Q: What does r2SCAN give for a dilute Ga solute in Hf<sub>2</sub>Si (I4/mcm, No. 140) (remark: it replaces Si; with a chemical potential of -2.37 eV for the replaced atom)?
A: The E<sub>sol</sub> relative to the pure solute element is -1.44 eV.

Task: estimate the r2SCAN result for a dilute V solute in ThCr2Si2-type BaRu<sub>2</sub>As<sub>2</sub> (I4/mmm, No. 139) (remark: it replaces Ru; with a chemical potential of -0.48 eV for the replaced atom).
Answer: E<sub>sol</sub> relative to the pure solute element -0.07 eV

Q: What does r2SCAN give for a dilute Ru solute in ZrSnTe (P4/nmm, No. 129) (remark: it replaces Sn; with a chemical potential of -0.2 eV for the replaced atom)?
A: The E<sub>sol</sub> relative to the pure solute element is 0.52 eV.

Q: What does r2SCAN+rVV10 give for a dilute Al solute in PtTe2 (P-3m1) (remark: it replaces Pt; with a chemical potential of -1.28 eV for the replaced atom)?
A: The E<sub>sol</sub> relative to the pure solute element is -1.33 eV.